Calculated properties

transition-state theory on PBE0-D3(BJ) gives the gas-phase reaction TaCl4(NMe2) → TaHCl4 + MeN=CH2 (remark: not checked against measurements; the saddle lies below the separated products) a log10 k∞ (s⁻¹) at 400 °C of -1.5.